Computed values

Compound & Symmetry & System & Theory & γ$_{surf}$ [J m⁻²] \\
\hline
antifluorite dilithium sulfide & Fm$\bar{3}$m & (110) surface, 10.1 Å film & r²SCAN & 0.6 \\